Computed values

* reaction cyclo[CCHCHCHCH]* → CHCHCHCHC* on Al/Ru-terminated RuAl(110): harmonic transition-state theory on optB88-vdW//rev-vdW-DF2 (remark: the same calculation in rev-vdW-DF2 missed its lab check on barriers) log10 of the forward rate constant in s⁻¹ (200 °C) 7.7, log10 of the forward rate constant in s⁻¹ (300 °C) 8.7, log10 of the forward rate constant in s⁻¹ (400 °C) 9.3, log10 of the backward rate constant in s⁻¹ (300 °C) 3.9